First-principles data

## Al(NMe2)3 adsorbed on amorphous HfO2 with 6.7 OH per nm², 0.84 intact molecules per nm²
ωB97M-V//r²SCAN+rVV10 results
remark: not checked against measurements; one small patch, and a learned potential made the glass; counts from the monomer, though the vapour can be largely dimers; at best metastable, as a reacted form is lower in r2SCAN+rVV10
adsorption energy (negative if bound): -2.52 eV